DFT results

Q: What does hybrid DFT (HSE06) give for Ga_Hf-H_i in ordered Hf0.5Zr0.5O2 (No. 7) (polar orthorhombic phase, Hf and Zr in alternate (001) planes, charge -1, spin 1/2, about C1 symmetry, nucleus: O with 1 Ga at 1.87 Å, 1 Hf at 2.08 Å and 1 Zr at 2.13 Å, 1.87 Å from the atom with the most spin) (remark: this charge is never the stable one)?
A: The isotropic ¹⁷O hyperfine coupling a is -57.7 MHz, the axial ¹⁷O hyperfine coupling b (A∥ = a + 2b) is -8.86 MHz, the quadrupole coupling eQVzz/h of ¹⁷O is -3.31 MHz, the field-gradient asymmetry η is 0.68, the net spin on the atom (in its Voronoi cell) is 0.056 electrons and the net s spin on the atom (in its PAW sphere) is 0.007 electrons.

Task: estimate the hybrid DFT (HSE06) result for Al_Zr-C_O in monoclinic ZrO2 (charge 0, spin 1/2, on the O site with 3 Zr at a mean 2.09 Å, about C1 symmetry, nucleus: O with 4 Zr at 2.12 to 2.37 Å, 2.84 Å from the atom with the most spin) (remark: this charge is never the stable one).
Answer: isotropic ¹⁷O hyperfine coupling a -9.48 MHz, axial ¹⁷O hyperfine coupling b (A∥ = a + 2b) -2.53 MHz, quadrupole coupling eQVzz/h of ¹⁷O -1.06 MHz, field-gradient asymmetry η 0.33, net spin on the atom (in its Voronoi cell) 0.019 electrons and net s spin on the atom (in its PAW sphere) 0.001 electrons

Q: What does PBEsol on HSE06 geometries give for Tc on Hf's site in monoclinic HfO2 (P21/c) (charge 0, spin 3/2, about C1 symmetry, nucleus: O with 1 Tc at 1.93 Å and 2 Hf at 2.06 to 2.16 Å, 1.93 Å from the atom with the most spin)?
A: The isotropic ¹⁷O hyperfine coupling a is -0.32 MHz, the axial ¹⁷O hyperfine coupling b (A∥ = a + 2b) is 3.63 MHz, the quadrupole coupling eQVzz/h of ¹⁷O is -2.87 MHz and the net spin on the atom (in its Voronoi cell) is 0.140 electrons.

Q: What does r²SCAN on HSE06 geometries give for La_Al-V_O in alpha-Al2O3 (No. 167) (charge +1, spin 1/2, about C1 symmetry, nucleus: O with 4 Al at 1.92 to 2.00 Å, 4.25 Å from the atom with the most spin) (remark: in a test radical the isotropic part was over 25% off the all-electron value)?
A: The isotropic ¹⁷O hyperfine coupling a is -19.2 MHz and the axial ¹⁷O hyperfine coupling b (A∥ = a + 2b) is -2.97 MHz.